We ran LDA on Cu2Ag4GaSn in Amm2 (remark: doubtful: it includes the strain energy of another functional's geometry) and found that its alloy formation enthalpy from the P-6m2 parent compounds Cu6GaSn and Ag6GaSn is 53.18 meV atom⁻¹.